## Ti4MnCo5 (P4/mmm)
SevenNet-0 (machine-learned potential) results
GH: 28.81 GPa
VRH-averaged elastic modulus E: 80.55 GPa
C11: 141.3 GPa
C12: 117.3 GPa
C13: 129.6 GPa
C33: 170.1 GPa